r2SCAN+rVV10 gives Pnma InSbS3(001) on P21/c Mg3P2O8(011) a work of separation per unit area of 0.293 J/m², a shortest distance across the interface of 2.27 Å and an interface dipole Δ of -0.323 eV.

r2SCAN+rVV10 gives Ca$_4$Sb$_2$O(001) (I4/mmm) on top of MgGeP$_2$(110) (I$\bar{4}$2d) a work of separation per unit area of 0.654 J/m², a shortest distance across the interface of 2.58 Å and an interface dipole Δ of -0.990 eV.

r2SCAN+rVV10 gives Cu(001) on Ta$_2$O$_5$(110) (remark: this method failed a lab check: a work of adhesion's change between two substrates) an interface separation energy of 1.14 J/m², a min(W$_{sep}$, 2γ_metal) of 1.14 J/m² and a wetting angle θ of 116 degrees.

r2SCAN+rVV10 gives MnAl(101) (P4/mmm) on top of Au(100) (Fm$\bar{3}$m) a work of separation per unit area of 3.15 J/m², a shortest distance across the interface of 2.57 Å and a contact potential V$_c$ of -0.333 eV.

r2SCAN+rVV10 predicts that Li(111) (Im$\bar{3}$m) on top of TaS$_2$(0001) (P6$_3$/mmc) has a work of separation per unit area of 2.30 J/m², a shortest distance across the interface of 2.18 Å and a contact potential V$_c$ of -3.20 eV.

r2SCAN+rVV10 predicts that InGaO$_3$(10$\bar{1}$2) (P6$_3$/mmc) on top of Si(111) (Fd$\bar{3}$m), coincidence cell 2 has a work of separation per unit area of 2.61 J/m², a shortest distance across the interface of 1.66 Å and an interface dipole Δ of 0.301 eV.

r2SCAN+rVV10 predicts that Au(100) (Fm$\bar{3}$m) on top of Cu$_2$CdGeSe$_4$(001) (I$\bar{4}$2m) (remark: this method failed a lab check: work of separation) has a work of separation per unit area of 1.04 J/m².

r2SCAN+rVV10 gives R-3m PdCoO2(01-12) on P42/mnm GeO2(110) (remark: this method failed a lab check: work of separation) a work of separation per unit area of 1.59 J/m².

r2SCAN+rVV10 predicts that Sn(100) (I4$_1$/amd) on top of CoSi(110) (P2$_1$3), coincidence cell 2 has a work of separation per unit area of 1.47 J/m², a shortest distance across the interface of 2.62 Å and a contact potential V$_c$ of -1.12 eV.

r2SCAN+rVV10 gives Pt$_2$Si(112) (I4/mmm) on top of HfSiO$_4$(101) (I4$_1$/amd) (remark: this method failed a lab check: work of separation) a work of separation per unit area of 1.14 J/m².

r2SCAN+rVV10 predicts that P63mc InN(10-10) on Pnma MoO3(100) has a work of separation per unit area of 0.483 J/m², a shortest distance across the interface of 2.26 Å and an interface dipole Δ of -1.46 eV.

r2SCAN+rVV10 gives TiW(100) (Fd$\bar{3}$m) [bcc (100)] on top of V(100) (Im$\bar{3}$m), coincidence cell 3 a work of separation per unit area of 4.25 J/m², a shortest distance across the interface of 2.32 Å and a contact potential V$_c$ of 0.00364 eV.

r2SCAN+rVV10 gives CaO(100) (Fm$\bar{3}$m) on top of ZnO(11$\bar{2}$0) (P6$_3$mc), coincidence cell 2 a work of separation per unit area of 1.01 J/m², a shortest distance across the interface of 2.03 Å and an interface dipole Δ of -2.19 eV.

r2SCAN+rVV10 predicts that V$_6$C$_5$(0001) (P3$_1$12) on top of C(0001) (P6$_3$/mmc) has a work of separation per unit area of 0.371 J/m², a shortest distance across the interface of 2.99 Å and a contact potential V$_c$ of 1.16 eV.

r2SCAN+rVV10 gives In$_2$O$_3$(100) (Ia$\bar{3}$) on top of Si$_2$CN$_4$(100) (Aea2) a work of separation per unit area of 1.70 J/m², a shortest distance across the interface of 1.60 Å and an interface dipole Δ of 0.247 eV.

r2SCAN+rVV10 predicts that I4/mmm Sr2ZnN2(001) on F-43m GaAs(110) has a work of separation per unit area of 0.542 J/m², a shortest distance across the interface of 3.12 Å and an interface dipole Δ of -2.18 eV.

r2SCAN+rVV10 gives P-6m2 TaN(10-10) on Fm-3m Co(111) a work of separation per unit area of 3.15 J/m², a shortest distance across the interface of 1.91 Å and a contact potential V$_c$ of 0.245 eV.

r2SCAN+rVV10 predicts that MgBe$_2$N$_2$(0001) (P$\bar{3}$m1) on top of CuGaSe$_2$(103) (I$\bar{4}$2d) has a work of separation per unit area of 0.497 J/m², a shortest distance across the interface of 1.99 Å and an interface dipole Δ of -0.662 eV.

r2SCAN+rVV10 predicts that Fm-3m CaO(100) on Pnnm RuSb2(101) has a work of separation per unit area of 0.777 J/m², a shortest distance across the interface of 2.24 Å and an interface dipole Δ of -2.05 eV.

r2SCAN+rVV10 predicts that Ta$_3$AlC$_2$(0001) (P6$_3$/mmc) on top of Sn(110) (I4$_1$/amd) has a work of separation per unit area of 3.26 J/m², a shortest distance across the interface of 2.82 Å and a contact potential V$_c$ of 0.531 eV.

r2SCAN+rVV10 gives AlN(11$\bar{2}$0) (P6$_3$mc) on top of Ga$_2$O$_3$(01$\bar{1}$2) (R$\bar{3}$c) a work of separation per unit area of 3.64 J/m², a shortest distance across the interface of 1.81 Å and an interface dipole Δ of -0.545 eV.

r2SCAN+rVV10 predicts that FeCo(110) (Pm$\bar{3}$m) on top of MgO(100) (Fm$\bar{3}$m) (remark: this method failed a lab check: work of separation) has a work of separation per unit area of 0.964 J/m².

r2SCAN+rVV10 gives PtCoO$_2$(0001) (R$\bar{3}$m) on top of LaInO$_3$(110) (Pnma), coincidence cell 2 (remark: this method failed a lab check: work of separation) a work of separation per unit area of 2.66 J/m².

r2SCAN+rVV10 gives P4/mmm TiAl(001) on P6/mmm TaB2(10-12) a work of separation per unit area of 5.53 J/m², a shortest distance across the interface of 2.20 Å and a contact potential V$_c$ of -0.296 eV.

r2SCAN+rVV10 gives Ba$_3$In$_2$O$_6$(001) (I4/mmm) on top of NaBr(100) (Fm$\bar{3}$m) a work of separation per unit area of 0.773 J/m², a shortest distance across the interface of 2.37 Å and an interface dipole Δ of -1.49 eV.

r2SCAN+rVV10 predicts that Zr$_5$Ge$_3$(10$\bar{1}$0) (P6$_3$/mcm) on top of LaGaO$_3$(100) (Pnma) (remark: this method failed a lab check: work of separation) has a work of separation per unit area of 3.23 J/m².

r2SCAN+rVV10 predicts that NdSb(100) (Fm$\bar{3}$m) on top of LaSb(100) (Fm$\bar{3}$m) has a work of separation per unit area of 1.40 J/m², a shortest distance across the interface of 3.22 Å and a contact potential V$_c$ of 0.0874 eV.

r2SCAN+rVV10 predicts that Bi$_2$O$_2$Se(103) (I4/mmm) on top of Ba$_2$BiSbO$_6$(11$\bar{2}$0) (R$\bar{3}$) has a work of separation per unit area of 0.770 J/m², a shortest distance across the interface of 2.20 Å and an interface dipole Δ of 0.248 eV.

r2SCAN+rVV10 predicts that Hf$_3$Ge$_2$(100) (P4/mbm) on top of ZrC(100) (Fm$\bar{3}$m) has a work of separation per unit area of 2.76 J/m², a shortest distance across the interface of 2.14 Å and a contact potential V$_c$ of -0.494 eV.

r2SCAN+rVV10 predicts that ScSb(100) (Fm$\bar{3}$m) on top of HoMg(100) (Pm$\bar{3}$m), coincidence cell 3 has a work of separation per unit area of 1.75 J/m², a shortest distance across the interface of 2.99 Å and a contact potential V$_c$ of 1.29 eV.

r2SCAN+rVV10 gives bilayer LaOI a separation energy per unit area of 0.255 J/m², a shear stiffness of 18.4 GPa/nm and a vdW gap between facing atomic planes of 3.05 Å.

r2SCAN+rVV10 gives RhSi(110) (P2$_1$3) on top of Si(110) (Fd$\bar{3}$m) (remark: this method failed a lab check: work of separation) a work of separation per unit area of 2.50 J/m².